Computed values

According to PET-MAD-S 1.6 (machine-learned potential), the (11-20) surface of AgHF2 in R-3m (film thickness 5.6 Å) has a surface energy of 0.3 J/m².

At the PBEsol level, Sn on the In site (Sn_In) in InAl2P3 in P3m1 (-2.4% biaxial strain in the (0001) plane (cubic {111}), 1 in 4 substituted) shows a lattice constant a of 3.866 Å, a lattice constant c of 9.903 Å, a mean distance from the doped site to its 4 nearest neighbours of 2.505 Å and a change in volume per atom of 0.486 %.

At the PW91 level, the (001) surface of α-cristobalite SiO2 in P41212 (7.0 Å film) (remark: doubtful: it includes the strain energy of another functional's geometry) shows a surface energy of 2.0 J/m². Experiment gives SiO2 (amorphous) a mean surface energy of 0.26 J/m² (296 K, total surface energy (enthalpy), heat of solution).

According to PBE0@PBE, an atomically thin sheet of LiO4I in I41/a (3L) has a computed smallest direct gap of 4.776 eV.

According to PBE, the (100) surface of TaGa2Al in I-4m2 (film thickness 7.6 Å) has a work function of 4.2 eV.

According to PBEsol, Ni on the Co site (Ni_Co) in CoFe in P-3m1 (+1.5% equibiaxial strain parallel to (0001), Ni doping level 25%) (remark: not the ground state; doubtful: the cell may not be fully relaxed) has a net spin moment of the cell of 4.662 μB and a largest spin moment on one atom of 1.371 μB.

According to PBE+D3(BJ), a sheet of NbSe2 in P63/mmc (4 layers) has a cleavage energy of 0.6 J/m².

At the PET-OMat-S (machine-learned potential) level, the (10-10) surface of NiFe in R-3m (film thickness 5.1 Å) shows a surface energy of 2.3 J/m².

At the PBE level, the (10-10) surface of wurtzite AlN in P63mc (film thickness 10.8 Å) shows an electron affinity of 3.0 eV. Experimentally, AlN (P63mc) has an electron affinity of 1.9 eV.

At the optB88-vdW level, the (100) surface of orthorhombic PtSi (film thickness 13.9 Å) shows a density of states within about 0.2 eV of the Fermi level of 0.280 states/eV per atom.

At the HSE06 level, GeSi9 in R3m shows a computed widest gap near the Fermi level of 1.113 eV and a computed gap between filled and empty levels of 1.113 eV.

According to r2SCAN, YZnSiN3 in Cc has a formation energy of -1.3 eV per atom.